Simulation summary

* In₃GaSe₄ (indium gallium selenide) (P2₁/m): PET-OMat-S+D3(BJ) (machine-learned potential) formation energy -0.49 eV/atom
* Sn4GeC3 (P-43m): DFT (PBE) formation energy 0.79 eV/atom